According to HSE06 hybrid DFT, lithium hexafluorostannate (space group P321, #150) (-1% biaxial strain in the (10-10) plane) (remark: doubtful: the cell isn't fully relaxed) has a mean electron effective mass of 0.75 m_e.
At the r2SCAN meta-GGA level, NOSb (space group I2_12_12_1, #24) (-4.5% uniaxial strain along [001], other dimensions held) shows a mean electron effective mass of 0.42 m_e.
At the r²SCAN+D3(BJ)-ATM level, O8Sr2Zr3 (space group C2/m, #12) (at 12 GPa) shows a mean electron effective mass of 1.21 m_e.
According to HSE06 hybrid DFT, lanthanum zirconate (space group Fd-3m, #227) has a mean electron effective mass of 0.86 m_e.
According to r2SCAN meta-GGA, Rb2NaBi (space group P63/mmc) has a mean electron effective mass of 0.10 m_e.
According to MS-B86bl, B4CCl6O (space group R3m, #160) (at 1 GPa) (remark: doubtful) has a mean electron effective mass of 2.28 m_e.
At the HSE06+D3 level, carbon monoxide (space group Pnma, #62) shows a mean electron effective mass of 1.43 m_e.
At the DFT-LDA level, calcium orthogermanate (space group Ama2, #40) (on the lattice of Sr2GeO4) shows a mean electron effective mass of 0.39 m_e.
At the rev-vdW-DF2 level, strontium hexafluoroaurate (space group P-4m2, #115) shows a mean electron effective mass of 1.60 m_e.
According to vdW-DF, C14H14NiO16 (space group P-1, #2) has a mean electron effective mass of 3.05 m_e.
According to HSE06+D3, C7H6ClNO2 (space group P-1) (at 1.5 GPa) (remark: doubtful) has a mean electron effective mass of 4.15 m_e.
At the r²SCAN+D3(BJ) level, C6H10S2 (space group P21/c) (remark: doubtful) shows a mean electron effective mass of 0.83 m_e.